Simulation summary

amorphous Ga-Zn oxide (Ga:Zn = 5:1), Zn atom (bonded to 4 O; 2.46 Å from the defect) at interstitial H (charge -1; as H on metal; nearest metals Zn at 1.7 Å, Ga at 1.7 Å, Zn at 2.5 Å, Ga at 2.9 Å and Ga at 3.1 Å); r2SCAN meta-GGA (remark: not checked against measurements; a learned potential made the glass; usually not the lowest form at this charge; without the cell's charged background, about 0.2 eV higher per unit of positive charge; with the core hole its sign may differ); ΔEB(Zn 1s, initial state) with respect to the pristine-film Zn average -0.35 eV; initial-state Zn 1s core-level binding energy shift relative to the same atom in the defect-free structure -0.12 eV
gallium aluminum phosphide (GaAl3P4) (P-43m), C_{Al} defect, an ordered alloy; HSE06 hybrid DFT (remark: a charge may not be stable; this method missed its lab check on levels); emission bandwidth at room temperature for hole capture by a center of charge 0 0.54 eV
amorphous In2O3, O atom (neighbours In at 2.12 Å (which has 5 O), In at 2.13 Å (5 O), In at 2.16 Å (4 O); 2.64 Å from the defect) at interstitial H (charge -1; as H on metal; nearest metals In at 1.9 Å, In at 2.0 Å, In at 2.8 Å, In at 3.0 Å and In at 3.3 Å); LAK ΔSCF on r²SCAN geometries (remark: not checked against measurements; a learned potential made the glass; usually not the lowest form at this charge; without the cell's charged background, about 0.2 eV higher per unit of positive charge); ΔBE(O 1s) relative to the O mean in the defect-free film -0.60 eV
gaseous MoCl3(NCMe), name: (acetonitrile)trichloromolybdenum; G0W0@ωB97X-D3(BJ)//ωB97X-D3(BJ) (remark: not checked against measurements); electron binding energy of occupied level 1, numbered downward from the highest with degenerate levels taken together 8.0 eV; electron binding energy of occupied level 2, numbered downward from the highest with degenerate levels taken together 8.3 eV; electron binding energy of occupied level 3, numbered downward from the highest with degenerate levels taken together 8.7 eV; electron binding energy of occupied level 4, numbered downward from the highest with degenerate levels taken together 10.7 eV; electron binding energy of occupied level 5, numbered downward from the highest with degenerate levels taken together 11.1 eV; electron binding energy of occupied level 6, numbered downward from the highest with degenerate levels taken together 11.4 eV
2H-MoS2 (P63/mmc) containing 2.3×10²¹ cm⁻³ substitutional O_S defects (6.25% of S sites), bulk layered crystal, periodic array of neutral dopants, at the undoped r2SCAN+rVV10 lattice, no spin-orbit coupling; TASK on r²SCAN+rVV10 geometries (remark: not checked against measurements; the band edge that is followed isn't the host's outermost in this method); calculated Eg (undoped host) 1.226 eV
aluminum nitride (AlN), Zn_{Al}-V_{N} pair, net spin 0 μB at charge 0 and 1 μB at charge -1; HISS (remark: from an extrapolated curve; such barriers missed their lab check, and real ones can be far lower); classical electron trapping barrier from configuration-coordinate potential energy curves, defect charge 0 before capture 0.02 eV
hydroxylated Al2O3(0001) of the α phase, with 15.3 bridging OH groups per nm², reaction O-H* + In(NMe2)3 → O-In(NMe2)2* + HNMe2 (first ligand exchange), 1.37 nm² cell; transition-state theory on r²SCAN+rVV10 (remark: this method missed its lab check on barriers; a barrierless path may exist; the products lie above the transition state); decadic logarithm of the unimolecular rate constant (s⁻¹) for reaction of the adsorbed complex at 100 °C 8.6; decadic logarithm of the unimolecular rate constant (s⁻¹) for reaction of the adsorbed complex at 200 °C 9.5; decadic logarithm of the unimolecular rate constant (s⁻¹) for reaction of the adsorbed complex at 300 °C 10.1; decadic logarithm of the unimolecular rate constant (s⁻¹) for reaction of the adsorbed complex at 400 °C 10.5
m-zirconia, C_{i} defect, net spin 0 μB at charge +4 and 1 μB at charge +3, in a metastable form at charge +4; HSE06 hybrid DFT (remark: one charge is never the lowest (negative U); the host also self-traps holes; such energies were too low in their lab check); Eem for hole capture at q = +3 (vertical, if radiative) 0.63 eV; vertical absorption energy for exciting a valence band electron to the defect at charge +4 4.62 eV
gaseous WCl5(NHtBu), name: (tert-butylamido)pentachlorotungsten; G0W0@ωB97X-D3(BJ)//ωB97X-D3(BJ) (remark: not checked against measurements); electron binding energy of occupied level 7, numbered downward from the highest with degenerate levels taken together 12.2 eV; electron binding energy of occupied level 8, numbered downward from the highest with degenerate levels taken together 12.7 eV; electron binding energy of occupied level 9, numbered downward from the highest with degenerate levels taken together 12.9 eV; electron binding energy of occupied level 10, numbered downward from the highest with degenerate levels taken together 13.5 eV; electron binding energy of occupied level 11, numbered downward from the highest with degenerate levels taken together 13.8 eV; electron binding energy of occupied level 12, numbered downward from the highest with degenerate levels taken together 13.9 eV
tungsten disilicide (WSi2) (I4/mmm), isolated 1.14 nm thick (110) slab, 5 atomic layers, with 5.6 H atoms/nm² adsorbed in an ordered layer on the top face; PBEsol on rescaled r²SCAN geometries; DOS(EF) normalised by the number of atoms in the conductor 0.421 states/(eV atom)
monoclinic hafnium oxide (P2_1/c), Ba_{Hf}-W_{Hf} pair, charge -1, spin 1/2, about C1 symmetry, nucleus: Hf with 7 O at 2.04 to 2.30 Å, 3.4 Å from the atom with the most spin; PBEsol on HSE06 geometries; net spin within the atom's Voronoi cell 0.009 electrons
diffusion of the pair of substitutional S and a vacancy on Si sites along the coincidence interface of Si-terminated NiSi2(111) with Si-terminated 3C-SiC(111), matched at 9:13 surface cells, rotated by 13.9°, SiC strained by 2.9% and 2.9%; RPBE (remark: the same calculation in r2SCAN missed its lab check; an idealized interface); segregation energy relative to the same defect in bulk NiSi2 (negative = favourable) -0.91 eV
2H-WSe2 (P63/mmc) with Cl on 6.25% of the Se sites (2.0×10²¹ cm⁻³), bulk layered crystal, periodic array of neutral dopants, at the undoped r2SCAN+rVV10 lattice, no spin-orbit coupling; r²SCAN on r²SCAN+rVV10 geometries (remark: the same calculation in HSE06 missed its lab check; the mass is rough, as the band is strongly mixed; the sampled k-points may miss some valleys); electron optical effective mass 0.726 m_0; plasma energy Ep without background dielectric screening 1.96 eV
reaction MoO2(acac)2* → MoO2(acac)* + acac* on Mo(110) precovered with 5.7 CH3 per nm², 1.75 nm² cell, acac: acetylacetonate; rev-vdW-DF2 (remark: this method missed its lab check on clean surfaces' barriers; only an estimate, as no saddle converged); barrier height from the adsorbed reactant to the transition state 1.67 eV; transition-state energy relative to the gas-phase reactant -2.20 eV; ΔEa,app (covered − clean), with gas-phase reference states 3.76 eV
As vacancy near the HfO2/In-terminated InAs(001) interface, 5.0 Å into the InAs from interface 1, the upper cation-terminated (001) face of InAs against HfO2, at a site bonded to 4 In; HSE06 hybrid DFT (remark: one site in one model; one charge is only metastable; this method missed its lab check; includes rebonding); ET,vert(0→-1) − EV(InAs) 1.11 eV; structural relaxation energy after vertical charging, q = 0 to q = -1 0.60 eV; ET,vert(-1→0) − EV(InAs) 0.02 eV; structural relaxation energy after vertical charging, q = -1 to q = 0 0.50 eV; 1D configuration coordinate offset ΔQ, charge states 0/-1 14.0 amu^½ Å
outward sulfur transport at the (100)-oriented tungsten surface, 1.2 S atoms/nm², from its most stable site 2.15 to 4.3 Å deep to that on the surface; rev-vdW-DF2 (remark: not checked against measurements; a host atom moved far off its site; the saddle leads to a state with a displaced host atom; not the effective barrier, as the route passes a lower minimum that would trap the atom); ETS − EIS without zero-point energy 0.53 eV